Computed values

RbSnS3 (P-1), start: r²SCAN, carriers: electrons by G₀W₀@r2SCAN, with spin-orbit coupling where it matters, at 300 K → conduction-band density of states mass from G₀W₀ 0.90 m0
AgHg2InTe4 (#121) by r2SCAN+rVV10 → density 6.89 g/cm3, energy relative to the most stable decomposition products 0 meV/atom, atomisation energy per atom 2.39 eV/atom
Sr4As2O(1 0 1) slab (#139) by r2SCAN+rVV10 → surface energy 0.8 J m-2
Mg6RhAg5 (#71) by r2SCAN with the coupling to phonons → linear specific heat coefficient γel (r2SCAN, incl. any SOC correction) 12.07 mJ/(mol K²)
AgIn2AsTe2 (#119) by G₀W₀@r2SCAN → G₀W₀ valence-band complexity factor 0.6, G0W0 hole effective mass along the lightest direction 0.33 m0, one-shot GW effective mass of holes in the heaviest direction 0.58 m0, assured hole complexity factor (G0W0) 0.6, assured hole DOS mass mdh from single-shot GW 0.27 m0
CsAg3Te2 (#12) by r2SCAN+rVV10 → calculated band-gap energy 0.7 eV
SrTiGeO5 (P21/c) by r2SCAN's bands fitted to HSE06's (with spin-orbit coupling) → band-gap energy of the bands employed, from HSE06 with spin-orbit coupling (SOC) 4.58 eV
Ni2Bi3 (#194) by r²SCAN → magnetic moment per atom 0.0 μB/atom
YZr2N3 (#139) by r²SCAN → line resistivity at 8 nm linewidth and 300 K (square cross-section, r2SCAN with any spin-orbit coupling correction) 32.1 μΩ-cm, Drude relaxation time at 300 K (r2SCAN, with any spin-orbit correction) 5.4 fs, phonon-limited resistivity at 77 K from the Ziman formula (r2SCAN, including any spin-orbit correction) 2.21 μΩ-cm, ħω_p (r2SCAN, incl. any SOC correction) 6.29 eV, r2SCAN phonon-limited temperature coefficient of resistivity α at 300 K with any correction for spin-orbit coupling 0.420 % per K, ratio of the largest to the smallest principal resistivity 1.26
Gd2SnSe5 (#55) by HSE → calculated band-gap energy 0.1 eV; vs lab value: Gd2SnSe5 (phase not stated): optical gap = 1.7 eV
LiLa2SbO6 (#14), temperature: 300, mass of: Sb, mass: 45.0 by Boltzmann equation in the hybrid HSE06, with Sb's mass set to 45 → κC/(κP + κC) at T = 300 K (phonon BTE, HSE06, mass substitution on one element) 19.56 %, Γ_4ph/Γ_total of heat-carrying modes (300 K, BTE, HSE06, modified mass for one element) 10.4 %, Λ50% of κL accumulation (300 K, BTE, HSE06, one element's mass changed) 20.6 nm, κ_lat(300 K) along the a axis from the BTE with HSE06 force constants and mass substitution on one element 2.35 W/m-K, lattice thermal conductivity along the b axis at 300 K from the Boltzmann transport equation in HSE06 with the atomic mass of one element changed 1.78 W/m-K, HSE06 phonon thermal conductivity in the c direction at 300 K from the Boltzmann transport equation with the mass of one atomic species changed 2.35 W/m-K
Ba2CdGa7 (#115) by r²SCAN → calculated band-gap energy 0.0 eV
Sc4SbS3(20-23) slab (#194) by r2SCAN+rVV10 → surface energy 1.1 J m-2
MgZrN2 (#141) by HSE → V/N 11 Å³ per atom
AgCu2AsTe4(1 2 3) slab (#82) by r2SCAN+rVV10 → surface energy 0.4 J m-2
YGe2 (#63) by Meep, on r2SCAN → photomask dense-line image contrast 92.0 %, mask-induced best-focus difference between two pitches 10.8 nm